Calculated properties

r²SCAN+rVV10 run on a free-standing (100) film of 6 cation layers cut from antipolar orthorhombic (Pbca) HfO2, indexed on a 10.0 × 5.2 × 5.0 Å cell, at -3% biaxial strain, bare (remark: not checked against measurements; it may have no barrier to the lower form; only metastable) finished: surface energy (mean of both faces, relative to the equally strained crystal) = 2.43 J/m², formation energy from unstrained monoclinic (P21/c) bulk = 737.2 meV per cation, relative energy (vs. this slab's lowest-energy structure found) = 7 meV per cation, absolute difference in E_vac between the top and bottom surfaces = 0.00 eV
one-shot HSE06 on r²SCAN+rVV10 orbitals and geometries run on substrate-free ZrO2 film 3 cation layers thick, cut parallel to the (001) plane of the monoclinic P21/c crystal, before adsorption (remark: not checked against measurements; it may have no barrier to the lower form; only metastable) finished: surface energy (mean of both faces) = 1.68 J/m², energy with respect to the bulk monoclinic (P21/c) phase = 936.5 meV per cation
LDA on r²SCAN+rVV10 geometries run on substrate-free Hf0.5Zr0.5O2 film with a thickness of 6 cation layers, cut parallel to the (001) plane of the polar Pca21 crystal, P along c, Hf and Zr ordered on alternate planes, adsorption of 1 × (F⁻ on the positive side, H⁺ on the negative side) per 26 Å² (remark: not checked against measurements) finished: surface energy (mean of both faces, relative to the crystal and free HF at 0 K) = 1.25 J/m², formation energy relative to monoclinic P21/c bulk and gas-phase HF at 0 K = 388.5 meV per cation, E(parent bulk) − E(monoclinic P21/c bulk) = 43.9 meV per cation